Calculated properties

Compound & Symmetry & Case & Theory & Remark & Energy relative to the P3m1 order with 20% unlike pairs [meV/atom] \\
\hline
CdHgZn2Se4 & P3m1 & P3m1 order with 10% unlike pairs & DFT (r2SCAN) & doubtful: it includes the strain energy of another functional's geometry & 0.657 \\